compound	case	functional	minimum Ag-Ag distance [Å]	nearest-neighbour Ag–Rh spacing (minimum) [Å]	Ag solute Bader net charge [e]	solute-induced expansion normal to the boundary (relative to the clean boundary) [Å]
Ag at the Σ9 (221)[11̄0] symmetric tilt grain boundary in fcc Rh	substituting for Rh, 4.62 solute atoms per nm²	DFT (r2SCAN)	2.69	2.75	0.07	0.14